{"compound": "CdGeNBi", "space_group": "P3m1", "method": "DFT (PBE)", "DOS near E_F (about ±0.2 eV) [states/eV per atom]": 0.162, "mean Fermi speed [10⁵ m/s]": 3.420}
{"compound": "SnSb₂Te₄", "system": "isolated sheet, isotropic in-plane strain of +0.75%", "method": "GLLB-SC", "average electron effective mass [m0]": 0.11}
{"compound": "silver copper sulfide (AgCuS)", "space_group": "Cmcm", "system": "(010) biaxial strain, ε = -1.2%", "method": "DFT (PBE)", "energy difference ΔE with respect to the unstrained lattice [meV/atom]": 1.391, "average in-plane stress (σ_xx + σ_yy)/2 (tensile > 0) [GPa]": -0.873}
{"compound": "aluminum antimonide (AlSb)", "space_group": "F4̄3m", "method": "GW (G0W0 from LDA)", "computed band-gap energy [eV]": 1.6, "expt.": "band gap = 1.6 eV (300 K)"}